Calculated properties

Calculations on KBe$_4$(BO$_3$)$_3$ [P2/c, No. 13] with DFT-r2SCAN yield a calculated band gap of 6.46 eV.
With DFT-r2SCAN, we obtain for Y$_2$Cu$_5$Al$_5$ [Pmmm, No. 47] a states at the Fermi level per eV per atom of its element (Y 4d) of 0.55, a states at the Fermi level per eV per atom of its element (Cu 3d) of 0.071 and a states at the Fermi level per eV per atom of its element (Al 3p) of 0.25.
With DFT-r2SCAN, we obtain for YMg$_2$In [P4/mmm, No. 123] a mean Bader charge (Y) of 1.27 e, a mean Bader charge (Mg) of 0.58 e and a mean Bader charge (In) of -2.43 e.
Calculations on Ce7FeBr12 [R-3] with r2SCAN+rVV10 yield an energy above hull of 16 meV/atom, a cohesive energy of 4.42 eV/atom and a density of 4.91 g/cm³.
Calculations on Cs$_2$Pd$_3$S$_4$ [Fmmm, No. 69] with r2SCAN+rVV10 yield a bulk modulus of 30 GPa.
With DFT-r2SCAN, we obtain for NbP$_3$O$_9$ [Cc, No. 9] a volume of 13.6 Å³/atom.
With r2SCAN+rVV10 shifted to the HSE06 gap, we obtain for CsCaErCl$_6$ [P312, No. 149] a refractive index at long wavelengths of 1.60, an electronic permittivity of 2.56, a refractive index at 589 nm of 1.62, a birefringence at long wavelengths of 0.003, a birefringence at 589 nm of 0.003 and a Abbe number of 46.
Calculations on NaYZnCl$_6$ [P$\bar{3}$1c, No. 163] with r2SCAN+rVV10 yield a volume of 24.6 Å³/atom.